Simulation summary

Sc4GeTe3 [Cmmm, No. 65], As substitutional on Ge, 1/4 substitution
functional: r²SCAN
density of states within about 0.4 eV of the Fermi level: 0.516 states/eV per atom

ZnIr2Zr [Fm-3m, No. 225], (110) facet, 4.4 Å thick layer
functional: r²SCAN
mean distance to the nearest neighbour: 2.598 Å
distance between the film's outermost nuclei: 2.452 Å
shortest distance between two atoms: 2.585 Å

Cu2Nb [P6/mmm, No. 191]
functional: mBEEF
density of states within about 0.2 eV of the Fermi level: 0.279 states/eV per atom
mean Fermi velocity: 5.714 10⁵ m/s

Ga10PdLa2 [I4/mmm, No. 139], (101) facet, 12.9 Å thick layer
functional: PET-OMat-S (machine-learned potential)
surface energy: 0.7 J/m²

AgNiPt4 [P4/mmm, No. 123], (101) facet, 8.0 Å thick layer
functional: EAM (force field)
surface energy: 2.4 J/m²

HfPTe [Immm, No. 71]
functional: r²SCAN
formation energy: -1.0 eV per atom

AlBiTe3 [P2_1/m, No. 11], (010) facet, 16.6 Å thick layer
functional: r²SCAN
ionization energy: 5.4 eV

Ta2V3Ni [R-3m], neutral Ta-on-V antisite, 24-atom cell
functional: HSE
density of states within about 0.4 eV of the Fermi level: 0.778 states/eV per atom